With r2SCAN+rVV10, we obtain for a Pt atom (bonded to 7 C) of intact adsorbed Pt(MeCp)Me3 on clean (0001) surface of cobalt (θ = 1.19 nm⁻²) (remark: at best metastable, as a reacted form is lower) a length of the shortest platinum–carbon bond of 2.04 angstrom, a longest Pt–C bond length of 2.40 angstrom and a z − z(top heavy atom of the adsorbate-free surface) of 4.4 angstrom.